Computed values

At the r2SCAN+rVV10 level, the reaction Ga-O + H2O → Ga-OH + H-O of one molecule with one Ga-O bond in InGaZnO4 in the amorphous state (at one 1.87 Å bond picked as typical, with the attacked Ga bonded to 5 O, and the leaving O to 1 Ga, 2 Zn and 1 In at angles of 103°, 106° and 131° to the bond, at the transition state) (remark: a learned potential made the glass; other bonds change too; the attacked bond doesn't fully break) shows an attacked-Ga Bader charge of 1.95 e, a QTAIM charge of the leaving O atom of -1.31 e, a Bader charge q of the O from the incoming molecule of -1.33 e and a net atomic charge of the transferred H from Bader analysis of 0.61 e.
At the LAK on r2SCAN geometries level, MgZnO2 (Pmc21) with Ce on 3.12% of the Zn sites (6.6×10²⁰ cm⁻³) (ordered alloy, periodic array of neutral dopants, at the undoped r2SCAN lattice, no spin-orbit coupling) (remark: the same calculation in HSE06 missed its lab check) shows a theoretical energy gap change of the dopant-free host with an equal number of excess electrons in a homogeneous neutralizing background of -0.004 eV, an optical band gap widening (undoped host, same electron concentration, jellium background) of 0.742 eV, an electron optical mass in the jellium-doped pure host at equal carrier density of 0.440 m₀ and an unscreened plasma frequency of the undoped host with the same number of electrons in a jellium background of 1.44 eV.